Computed values

According to r2SCAN+rVV10, Ag2ZnSnTeS3 (Cm, #8) has a magnetic moment per atom of 0.00 μB per atom.